the gas-phase dissociative electron attachment e⁻ + ZnMe(hmds) → Zn(hmds) + CH3⁻, hmds: bis(trimethylsilyl)amido
functional: B2GP-PLYP-D3(BJ)//ωB97X-D3(BJ)
remark: not checked against measurements
minimum energy thermochemically required for the reaction at 0 K: 3.25 eV

gas-phase dissociative electron attachment e⁻ + GaEt3 → GaEt2⁻ + C2H5
functional: r2SCAN-D4//ωB97X-D3(BJ)
remark: not checked against measurements
minimum energy thermochemically required for the reaction at 0 K: 1.75 eV